DFT results

Calculations on orthorhombic ZnLa2Si3 (No. 69) with r2SCAN yield a DOS at the Fermi level of 0.22 per eV per atom.

Calculations on orthorhombic Bi3Sr (No. 71) with r²SCAN+rVV10 yield a DOS at the Fermi level of 0.49 per eV per atom.

Calculations on orthorhombic VCu2Fr2Te4 (No. 21) with r²SCAN+rVV10 yield a DOS at the Fermi level of 0.27 per eV per atom.

With r2SCAN, we obtain for orthorhombic AlAuEr (No. 62) a DOS at the Fermi level of 0.48 per eV per atom.

With r2SCAN, we obtain for orthorhombic SnNi2Sc2 (No. 65) a DOS at the Fermi level of 0.60 per eV per atom.

With r2SCAN, we obtain for Eu2Pt3CuSi4 (P-4m2) a DOS at the Fermi level of 0.63 per eV per atom.

With r²SCAN+rVV10, we obtain for CaRhBi2 (P4/nmm) a DOS at the Fermi level of 0.51 per eV per atom.

With r2SCAN, we obtain for hexagonal Pt3Ti5O (No. 193) a DOS at the Fermi level of 0.84 per eV per atom.

Calculations on orthorhombic AgIrLa3 (No. 62) with r2SCAN yield a DOS at the Fermi level of 0.84 per eV per atom.

Calculations on monoclinic Nb5S2 (No. 15) with r2SCAN yield a DOS at the Fermi level of 0.68 per eV per atom.

With r2SCAN, we obtain for ScZrAuIn (P4mm) a DOS at the Fermi level of 0.77 per eV per atom.

Calculations on cubic Ru2Mg3 (No. 213) with r2SCAN yield a DOS at the Fermi level of 0.36 per eV per atom.

With r2SCAN, we obtain for trigonal CuPtRh (No. 156) a DOS at the Fermi level of 0.92 per eV per atom.

Calculations on tetragonal PtIr2Ni (No. 119) with r2SCAN yield a DOS at the Fermi level of 0.79 per eV per atom.

Calculations on hexagonal Ga2Dy (No. 191) with r2SCAN yield a DOS at the Fermi level of 0.35 per eV per atom.

Calculations on rhombohedral Ir2NiGe3 (No. 167) with r2SCAN yield a DOS at the Fermi level of 0.39 per eV per atom.

With r2SCAN, we obtain for monoclinic Ga3Sr2Si2 (No. 12) a DOS at the Fermi level of 0.35 per eV per atom.

Calculations on triclinic Ag2BaSbCl8 (No. 2) with r²SCAN+rVV10 yield a DOS at the Fermi level of 0.28 per eV per atom.

Calculations on tetragonal YLaCa (No. 107) with r2SCAN yield a DOS at the Fermi level of 1.01 per eV per atom.

With r2SCAN, we obtain for orthorhombic Mo2Sr2N5 (No. 25) a DOS at the Fermi level of 0.28 per eV per atom.

Calculations on tetragonal AlGa2La2 (No. 127) with r2SCAN yield a DOS at the Fermi level of 0.77 per eV per atom.

Calculations on orthorhombic Al2ZrSc (No. 47) with r2SCAN yield a DOS at the Fermi level of 0.66 per eV per atom.

With r2SCAN, we obtain for rhombohedral AgMg2Ba (No. 160) a DOS at the Fermi level of 0.58 per eV per atom.

Calculations on hexagonal AlScCa (No. 194) with r2SCAN yield a DOS at the Fermi level of 0.22 per eV per atom.